Calculated properties

Mn2TeSe in P3m1, trigonal, spins ferromagnetic by GGA-PBEsol -> unit cell dimension a 4.256 Å, c-axis length 13.92 Å, ρ_calc 4.814 g/cc, mean NN distance 2.579 Å